First-principles data

Crystal & Symmetry & System & Functional & Mean outward displacement of first-shell atoms from the defect site [angstrom] & Largest displacement magnitude among host-lattice atoms [angstrom] \\
\hline
Sn₃TiS₇Se & R3m, rhombohedral & neutral sulfur-site vacancy (VS) (site 3 of 3), 24 atoms per supercell & DFT (r2SCAN) & 0.067 & 0.456 \\
Cs2TiSb2 & Ibam & neutral Sb vacancy, 30-atom cell & DFT (r2SCAN) & 0.013 & 0.279 \\